DFT results

PET-OMat-S (machine-learned potential) gives MoTaCr2C4 in #25 (Pmm2 ordered phase, 22% dissimilar pairs) an average volume per atom of 10 Å³ per atom.
hybrid DFT (HSE06) gives Sn5C4O in #166 an average volume per atom of 14 Å³ per atom.